{"formula": "monoclinic HfO2(001) after fluorination, with 7.6 F atoms/nm² in bridge sites", "case": "N atom (bonded to N) of intact adsorbed N2O, surface coverage 0.95 nm⁻²", "xc": "r2SCAN+rVV10", "remark": "one of several forms of this termination; the surface is metastable, as it has a lower form", "bond length N-N [Å]": 1.12, "height above the adsorbate-free surface's top heavy atom [Å]": 2.3}